Calculated properties

r2SCAN on HSE06 geometries predicts that Ge on C's site next to S on C's site in C [Fd-3m] (charge -1, spin 1/2, about Cs symmetry, nucleus: C with 4 C at 1.51 to 1.55 Å, 5.3 Å from the atom with the most spin, mean of 2 alike) (remark: in a test radical the isotropic part was over 25% off the all-electron value) has an isotropic HFCC for ¹³C of 19.5 MHz and a dipolar ¹³C hyperfine coupling constant T (A∥ = a_iso + 2T) of 1.05 MHz.